a-Hf-Al-O (cation ratio Hf:Al = 81:19) by r2SCAN+rVV10 (remark: a learned potential made the glass) => mass density (ρ) 8.680 g/cm3, Young's modulus 160 GPa, mean cationic coordination number ⟨CN⟩ 6.15, mean nearest-neighbour bond distance 2.071 Å, ΔE_form -3.65 eV per atom
a-Si20Al12.2Zr7.1O37.7N23.1 by r2SCAN+rVV10 (remark: a learned potential made the glass) => mass density (ρ) 3.404 g/cm3, Young's modulus 152 GPa, mean cationic coordination number ⟨CN⟩ 4.47, mean nearest-neighbour bond distance 1.841 Å, ΔE_form -2.38 eV per atom